Calculated properties

MoOBr surface species on tetragonal MoSi2(110) with Mo and Si in the outermost layer by rev-vdW-DF2 -> change in zero-point energy upon adsorption 0.05 eV, adsorbate net charge from Bader charge analysis -0.74 e, adsorption-induced work function change at a coverage of one adsorbate per 1.25 nm² 0.10 eV, highest harmonic vibrational frequency of the adsorbate 727 1/cm
Al(N(CH3)2)2I adsorbed on Al/Cu-terminated θ-CuAl2(101) by rev-vdW-DF2 -> change in zero-point energy upon adsorption 0.06 eV, adsorbate net charge from Bader charge analysis -0.40 e, adsorption-induced work function change at a coverage of one adsorbate per 1.41 nm² -0.36 eV, highest harmonic vibrational frequency of the adsorbate 3034 1/cm
adsorbed AlCl3 on Al-terminated Ni2Al3(10-11) by rev-vdW-DF2 -> change in zero-point energy upon adsorption 0.01 eV, adsorbate net charge from Bader charge analysis -1.36 e, adsorption-induced work function change at a coverage of one adsorbate per 1.21 nm² 0.83 eV, highest harmonic vibrational frequency of the adsorbate 516 1/cm
CH2NH on the Al/Ru-terminated (110) surface of RuAl by rev-vdW-DF2 -> change in zero-point energy upon adsorption 0.02 eV, adsorbate net charge from Bader charge analysis -0.75 e, adsorption-induced work function change at a coverage of one adsorbate per 1.01 nm² -0.51 eV, highest harmonic vibrational frequency of the adsorbate 3377 1/cm
Ti(CH3)Cl3 on the Si/Ti-terminated (0001) surface of Ti5Si3 by rev-vdW-DF2 (remark: the program warned about an electronic state; some starts fell apart, so it may be short-lived) -> change in zero-point energy upon adsorption 0.06 eV, adsorbate net charge from Bader charge analysis -0.64 e, adsorption-induced work function change at a coverage of one adsorbate per 1.44 nm² 0.26 eV, highest harmonic vibrational frequency of the adsorbate 3028 1/cm
Al(CH3CH(CH2)CH3)2(CH3O) adsorbed on Al-terminated D023-ZrAl3(110) by rev-vdW-DF2 (remark: some starts fell apart, so it may be short-lived) -> change in zero-point energy upon adsorption 0 eV, adsorbate net charge from Bader charge analysis -1.05 e, adsorption-induced work function change at a coverage of one adsorbate per 2.45 nm² -0.35 eV, highest harmonic vibrational frequency of the adsorbate 3017 1/cm